* unfunctionalized RuO2(110), ordered monolayer of the sulfonic acid C4H10O3S (R-SO3H → RSO3* + H*, R = butyl, H* on a surface anion), coverage 3.4 molecules nm⁻², 2 per surface cell: rev-vdW-DF2 (remark: not checked against measurements; r2SCAN+rVV10's magnetism here may be an artefact) substrate workfunction (WF) before SAM deposition 5.68 eV
* bare CoSi2(111), ending in a Si-Co-Si trilayer, ordered monolayer of the thiol C18H38S (R-SH → RS* + ½ H2, R = octadecyl), coverage 4.1 molecules nm⁻², 2 per surface cell: optB88-vdW on rev-vdW-DF2 geometries (remark: not checked against measurements; noisy by about 0.05 eV) substrate workfunction (WF) before SAM deposition 5.32 eV